Task: estimate the DFT-LDA result for hafnium(IV) sulfide (HfS₂) in P6₃/mmc (remark: doubtful: it includes the strain energy of another functional's geometry).
Answer: ΔE vs. 1T structure 212.7 meV atom⁻¹

Q: What does SCAN give for hafnium(IV) selenide (HfSe₂) in P6₃/mmc (remark: doubtful: it includes the strain energy of another functional's geometry)?
A: The ΔE vs. 1T structure is 192.4 meV atom⁻¹.